Simulation summary

Task: estimate the HSE06+D3 result for C3H3BrO2 (Cmc21) (at p = 4 GPa).
Answer: distance from H to its farthest first-shell neighbor 1.096 Å and ΔV/V -16.95 %

Task: estimate the r2SCAN+D3(BJ) result for C16H4Cl4N4 (P-1) (under biaxial strain of -0.5% in the (010) plane).
Answer: distance from H to its farthest first-shell neighbor 1.082 Å

Q: What does HSE06+D3 give for C8H6Te2 (P21/c) (at p = 0.5 GPa)?
A: The distance from H to its farthest first-shell neighbor is 1.087 Å and the ΔV/V is -5.220 %.

Q: What does HSE06+D3 give for C6H18SSi2 (C2/c) (at p = 2 GPa)?
A: The distance from H to its farthest first-shell neighbor is 1.091 Å and the ΔV/V is -13.59 %.

Task: estimate the r2SCAN+D3(BJ) result for C20H10N4O2 (P-1) (at 2 GPa).
Answer: distance from H to its farthest first-shell neighbor 1.084 Å and ΔV/V -8.807 %

Q: What does r2SCAN+D3(BJ) give for C4H10NO5Re (Pca21)?
A: The distance from H to its farthest first-shell neighbor is 1.098 Å.

Task: estimate the r2SCAN+D3(BJ) result for C14H14N4O6 (P-1) (at 3 GPa).
Answer: distance from H to its farthest first-shell neighbor 1.099 Å and ΔV/V -10.48 %

Q: What does r2SCAN+D3(BJ) give for C9H8INO2S (P-1)?
A: The distance from H to its farthest first-shell neighbor is 1.092 Å.